Simulation summary

Within PBEsol, Cu3 P2 Sc1 (P3̄m1, no. 164) (at the lattice parameters of YCu₃P₂) is found to have an elastic constant C33 of 111.5 GPa, an elastic constant C44 of 26.53 GPa, a VRH Poisson's ratio of 0.400, a polycrystalline longitudinal sound velocity of 4.680 km s⁻¹, a transverse sound velocity v_t of the polycrystalline aggregate of 1.909 km s⁻¹ and a Debye temperature from elastic constants of 264.2 K.
Sn2 Te1 (C2/m, no. 12) was studied in PBEsol, where its d_avg (Sn site to first-shell neighbours) equals 3.585 angstrom.
F1 Li3 O4 S1 (P4̄3m, no. 215) was studied in MGGAC, where its computed bandgap energy equals 7.86 eV.
Within WC, Ca1 O5 Pb2 (C2/c, no. 15) (remark: doubtful: it includes the strain energy of another functional's geometry) is found to have a formation energy from the elements of -1.37 eV per atom.